Calculated properties

Task: estimate the r²SCAN+rVV10 result for CsRbBe2As2 (Cm).
Answer: formation energy per atom -0.6 eV per atom

Task: estimate the DFT-r2SCAN result for ScTi2Ga4 (I4/mmm).
Answer: magnitude of e²qQ/h at the Ti site 15.6 MHz, highest zero-field quadrupole resonance frequency of the Ti nuclei 3.34 MHz, gallium electric field gradient (V_zz) -7.61 ×10²¹ V/m², asymmetry parameter η of the Ga EFG tensor 0.24, magnitude of e²qQ/h at the Ga site 31.5 MHz and highest zero-field quadrupole resonance frequency of the Ga nuclei 15.9 MHz

Q: What does r²SCAN + spin-orbit coupling give for TiV2Rh (F-43m)?
A: The rhodium orbital moment m_orb for S ∥ a is 0.010 Bohr magnetons.

Q: What does DFT-r2SCAN give for CePdGa5 (P4/mmm)?
A: The magnetization M is 0.0 Bohr magnetons per atom.